An O atom (neighbours Ga at 1.82 Å (which has 4 O), Zn at 1.89 Å (3 O), In at 2.23 Å (6 O); 2.67 Å from the defect) at an O vacancy (charge 0; the missing O was bonded to 1 Ga and 2 Zn; nearest metals Zn at 1.5 Å, Ga at 1.7 Å, Zn at 1.9 Å, Zn at 3.2 Å and Zn at 3.5 Å) in amorphous InGaZnO4 (cooled at 3 K/ps) (1 eV broadening, energy scale calibrated to ZnO's measured peak) was studied in r2SCAN with a full core hole (remark: such values missed their lab check; a learned potential made the glass), where its O K-edge absorption onset at a cross section of 0.25 Mb equals 531.80 eV, its center of mass of the O K-edge XAS spectrum between 528 and 548 eV equals 538.67 eV, its oxygen K-edge absorption peak energy (1st of 4 peaks) equals 534.1 eV, its photon energy of O K-edge absorption peak 2 of 4 equals 538.0 eV, its E_peak (O K-edge absorption, peak 3 of 4) equals 541.3 eV and its E_peak (O K-edge XAS, peak 4 of 4) equals 547.0 eV.
Within rev-vdW-DF2//r2SCAN+rVV10, initially bare anatase TiO2(101), after replacing 7.8 O per nm² by 2 Cl each (1.16 nm² cell) (remark: a rebuilt layer, which a real surface needn't reach) is found to have a ΔV_vac relative to the unmodified surface, referenced to the bulk-like potential in the slab interior of 1.24 eV.